DFT results

Q: What does r2SCAN+rVV10 give for a surface Ir atom (bonded to 9 Ir, and to 2 C of the adsorbate; 0.2 Å above the adsorbate-free surface's top heavy atom) beside intact adsorbed (1,3-cyclohexadiene)(methylcyclopentadienyl)iridium on bare Ir(111) (coverage 0.98 per nm²) (remark: partly dissociated, with a bond stretched by over 18%)?
A: The shortest Ir–Ir bond length is 2.69 Å, the d_max(Ir–Ir) is 2.86 Å, the shortest Ir–C bond length to the adsorbate is 2.20 Å and the maximum bond length r_max(Ir–C_ads) is 2.21 Å.